Computed values

Q: What does HSE06 hybrid DFT give for silver lanthanum tungstate [I-4] (+1.5% uniaxial deformation along [110])?
A: The calculated band gap is 4.7 eV.